Calculated properties

r²SCAN+U gives Co2 Cr3 Mn3 O16 (Cm) an electron occupation of the 3d subshell per cobalt atom of 7.0, a DOS-weighted average of E − EF over occupied Co 3d states of -3.08 eV, an electron occupation of the 3d subshell per manganese atom of 4.8, a DOS-weighted average of E − EF over occupied Mn 3d states of -4.26 eV, an electron occupation of the 3d subshell per chromium atom of 3.9 and a DOS-weighted average of E − EF over occupied Cr 3d states of -3.28 eV.

DFT-r2SCAN predicts that Ca1 Co2 Ge1 Si1 (I4mm) (remark: metallic, and in good metals electrons carry most of the heat) has a κel at 300 K from the Wiedemann–Franz relation of 58 W m-1 K-1, a ratio of bulk to shear moduli (K/G) of 1.39, a longitudinal speed of sound of 6.27 km/s, a transverse sound velocity of 3.80 km/s, a mean acoustic wave velocity of 4.20 km/s, a Debye temperature of 503 K and a minimum lattice thermal conductivity of 1.3 W m-1 K-1.